Computed values

Task: estimate the r²SCAN result for CrGaMnV (space group F$\bar{4}$3m).
Answer: total magnetic moment per atom 0.76 μB/atom

Q: What does r²SCAN give for U2Pt2In (space group P4/mbm)?
A: The total magnetic moment per atom is 0.00 μB/atom.

Task: estimate the r²SCAN result for MnMo (space group R$\bar{3}$m).
Answer: total magnetic moment per atom 0.00 μB/atom

Q: What does r²SCAN+U give for Co$_{3}$O$_{14}$P$_{4}$ (space group P2$_{1}$/c)?
A: The total magnetic moment per atom is 0.00 μB/atom.

Task: estimate the r²SCAN result for CSc$_{6}$Si$_{2}$ (space group Fm$\bar{3}$m).
Answer: total magnetic moment per atom 0.19 μB/atom

Q: What does r²SCAN give for Hf$_{2}$Ni$_{9}$Y (space group R$\bar{3}$m)?
A: The total magnetic moment per atom is 0.05 μB/atom.

Q: What does r²SCAN give for BaCaMg$_{2}$Pd (space group P4/mmm)?
A: The total magnetic moment per atom is 0.16 μB/atom.

Task: estimate the r²SCAN result for AuO$_{8}$P$_{2}$Ru (space group P$\bar{1}$).
Answer: total magnetic moment per atom 0.00 μB/atom

Task: estimate the r²SCAN result for FrK2PtO2 (space group Pnnm).
Answer: total magnetic moment per atom 0.17 μB/atom

Q: What does r²SCAN+U give for Br$_{6}$CsPuTl$_{2}$ (space group P2$_{1}$/c)?
A: The total magnetic moment per atom is 0.50 μB/atom.

Task: estimate the r²SCAN result for IrNaO$_{6}$Sr$_{2}$ (space group P2$_{1}$/c).
Answer: total magnetic moment per atom 0.00 μB/atom

Q: What does r²SCAN give for FeRu$_{2}$V (space group Fm$\bar{3}$m)?
A: The total magnetic moment per atom is 1.17 μB/atom.

Task: estimate the r²SCAN result for Fe$_{3}$Ni$_{4}$Zn (space group Pmmm).
Answer: total magnetic moment per atom 1.39 μB/atom

In the lab, EuRu4P12 (Im-3) shows a saturation moment per atom of 0.253 μB (filled skutterudite, 5 K, at 5 T, only about 60% of Eu orders, impurity phases suspected).
Task: estimate the r²SCAN result for skutterudite EuRu$_4$P$_{12}$.
Answer: total magnetic moment per atom 0.40 μB/atom

Q: What does r²SCAN+rVV10 give for MgPuRbSe$_{3}$ (space group Cmcm)?
A: The total magnetic moment per atom is 0.00 μB/atom.

Task: estimate the r²SCAN result for CuZnW2O8 (space group P1).
Answer: total magnetic moment per atom 0.00 μB/atom

Q: What does r²SCAN give for YMg4Co (space group Pmma)?
A: The total magnetic moment per atom is 0.15 μB/atom.

Q: What does r²SCAN+rVV10 give for Ni$_{2}$Te$_{3}$Zr (space group P2$_{1}$/m)?
A: The total magnetic moment per atom is 0.13 μB/atom.

Task: estimate the r²SCAN+rVV10 result for Ca$_{5}$PuTe$_{6}$ (space group C2/m).
Answer: total magnetic moment per atom 0.49 μB/atom

Q: What does r²SCAN+U give for YCrTaO6 (space group P-31c)?
A: The total magnetic moment per atom is 0.22 μB/atom.

Task: estimate the r²SCAN+U result for SrCu2(BO3)2 (space group I4/mcm).
Answer: total magnetic moment per atom 0.00 μB/atom

Q: What does r²SCAN+rVV10 give for Gd$_{3}$I$_{3}$Mn (space group P2$_{1}$/m)?
A: The total magnetic moment per atom is 0.00 μB/atom.

Q: What does r²SCAN give for Ta5Mn4Pd (space group P4/mmm)?
A: The total magnetic moment per atom is 0.00 μB/atom.

Q: What does r²SCAN+rVV10 give for AuBr$_{6}$Ce (space group C2/m)?
A: The total magnetic moment per atom is 0.00 μB/atom.

Q: What does r²SCAN+U give for Na3VSi4O11·H2O (space group P-1)?
A: The total magnetic moment per atom is 0.09 μB/atom.

Task: estimate the r²SCAN result for Al$_{3}$Sc$_{12}$Y (space group P4/mmm).
Answer: total magnetic moment per atom 0.20 μB/atom

Q: What does r²SCAN give for F$_{5}$ORuTl$_{2}$ (space group I4mm)?
A: The total magnetic moment per atom is 0.00 μB/atom.

Q: What does r²SCAN give for Cr$_{2}$Na$_{3}$PaS$_{6}$ (space group C2/m)?
A: The total magnetic moment per atom is 0.67 μB/atom.

Task: estimate the r²SCAN result for Gd$_{2}$MoO$_{12}$Se$_{3}$ (space group P$\bar{1}$).
Answer: total magnetic moment per atom 0.00 μB/atom

Task: estimate the r²SCAN result for BePuO4(OH) (space group C2/c).
Answer: total magnetic moment per atom 0.00 μB/atom

Q: What does r²SCAN+rVV10 give for C$_{22}$H$_{16}$Cl$_{4}$CuS$_{18}$ (space group P$\bar{1}$)?
A: The total magnetic moment per atom is 0.02 μB/atom.

Task: estimate the r²SCAN result for Cr$_{2}$FeMn (space group Pmmm).
Answer: total magnetic moment per atom 0.75 μB/atom